WC-type TaN, Sb on the Ta site
functional: RPBE
remark: not checked against measurements
lowest principal value of the force dipole tensor (positive when it dilates the crystal): 7.8 eV
second-largest principal component of the elastic dipole tensor (positive if the defect expands the lattice): 7.8 eV
largest eigenvalue of the defect force-dipole tensor (positive when the defect expands the lattice): 17.7 eV

hydroxylated rutile SnO2(110), with 4.7 terminal OH and 4.7 bridging OH per nm², after adsorbing 6.2 HF per nm², lateral cell area of 1.29 nm²
functional: rev-vdW-DF2//r2SCAN+rVV10
remark: sensitive to the slab's thickness
E_vac(modified) − E_vac(unmodified), each relative to the potential deep in the slab: 0.37 eV